When BGa2Mn2Y2 (C2/m, no. 12) is calculated with DFT-r2SCAN, the elastic-constant Debye temperature TD is 402.6 K. When As3Ga2In3P2 (Cm, no. 8) is calculated with MACE-MPA-0 (machine-learned potential), the elastic-constant Debye temperature TD is 266.7 K.